free-standing (100) slab of polar orthorhombic (Pca21) Hf0.5Zr0.5O2 with 6 cation layers, polar axis c, Hf and Zr in alternate planes, 1×2 cell, bare, doped with 1 Y for Hf and 1 interstitial H per 51 Å² cell, dopants in the outermost cation layer at the face with the lower vacuum level before doping
functional: r2SCAN+rVV10
remark: this method missed its lab check; the doped film is only metastable; the doped film is only metastable with the dopants in the middle
energy change on moving Y from the middle of the film to this layer (negative if favorable): -1.694 eV per Y

a free-standing (100) film of 6 cation layers cut from polar orthorhombic (Pca21) ZrO2, polar axis c, 1×2 cell, bare, doped with 1 Y for Zr and 1 interstitial H per 51 Å² cell, dopants in the outermost cation layer
functional: LDA on r2SCAN+rVV10 geometries
remark: the same calculation in r2SCAN+rVV10 missed its lab check; the doped film is only metastable; the doped film is only metastable with the dopants in the middle
energy change on moving Y from the middle of the film to this layer (negative if favorable): -1.448 eV per Y

a free-standing (-111) film of 6 cation layers cut from monoclinic (P21/c) HfO2, bare, doped with 2 Y for Hf and 1 O vacancy per 44 Å² cell, dopants in the second cation layer
functional: one-shot HSE06 on r2SCAN+rVV10 orbitals and geometries
remark: the same calculation in r2SCAN+rVV10 missed its lab check; includes a move of the O vacancy to the surface
energy change on moving Y from the middle of the film to this layer (negative if favorable): -0.512 eV per Y